When monoclinic Al$_{6}$As$_{2}$PSb$_{3}$ (Cm) is calculated with HSE12s, the calculated band gap is 1.46 eV.